Simulation summary

DFT-PBEsol gives Co₄PdCu (P6̄) a density of states within about 0.2 eV of the Fermi level of 0.917 states/eV per atom, a spin polarisation near the Fermi level of -68.71 % and a largest spin moment on one atom of 1.768 μB.

DFT-PBEsol gives PtZn7Cd (Fmm2) a density of states within about 0.2 eV of the Fermi level of 0.259 states/eV per atom.

DFT (r2SCAN) predicts that Ca₄Ni₄Ga (C2/m) has a density of states within about 0.2 eV of the Fermi level of 0.514 states/eV per atom.

hybrid DFT (HSE06) predicts that ReCo₃ (P6₃/mmc) (remark: doubtful) has a density of states within about 0.2 eV of the Fermi level of 0.514 states/eV per atom.

DFT (LDA) gives HfNbS₄ (P2/m) a density of states within about 0.2 eV of the Fermi level of 0.413 states/eV per atom.

BEEF-vdW gives AuCu₂Mg (I4̄m2) a density of states within about 0.2 eV of the Fermi level of 0.303 states/eV per atom and a mean Fermi velocity of 11.24 10⁵ m/s.

BEEF-vdW predicts that Sc₅GaTe₄ (I4/m) (at 0.5 GPa) has a density of states within about 0.2 eV of the Fermi level of 0.552 states/eV per atom.

vdW-DF3-opt2 predicts that Cu₅Ge (R32) (+1.5% axial strain in the [112̄0] direction) has a density of states within about 0.2 eV of the Fermi level of 0.279 states/eV per atom.

hybrid DFT (HSE06) gives BaCoSn3 (I4mm) (+3.6% shear strain between [110] and [001]) a density of states within about 0.2 eV of the Fermi level of 0.340 states/eV per atom.

DFT (r2SCAN) gives UFeSn (P6̄2m) (remark: doubtful) a density of states within about 0.2 eV of the Fermi level of 1.194 states/eV per atom, a spin polarisation near the Fermi level of 79.96 % and a largest spin moment on one atom of 2.731 μB.

DFT-PBEsol predicts that CrWTiHf₂N₅ (Imm2) has a density of states within about 0.2 eV of the Fermi level of 0.397 states/eV per atom, a spin polarisation near the Fermi level of -8.01 % and a largest spin moment on one atom of 2.029 μB.

vdW-DF-cx gives HfZrZn₂Ga₄ (I4/mmm) a density of states within about 0.2 eV of the Fermi level of 0.263 states/eV per atom.